Computed values

When a vacuum-separated HfO2 (100) slab containing 8 cation planes and constructed from the non-centrosymmetric orthorhombic structure (space group Pca2_1) (bare slab, in-plane cell relaxed, areas taken before relaxation, polar axis [001]) is calculated with r2SCAN+rVV10 (remark: not checked against measurements), the normalised mid-film polar displacement δ/δ_bulk along the bulk displacement direction is 91 %, the modulus of the in-plane polar displacement uIP (cations relative to anions, slab centre) is 0.261 Å and the mid-film cation–anion polar displacement (out-of-plane magnitude) is 0.000 Å.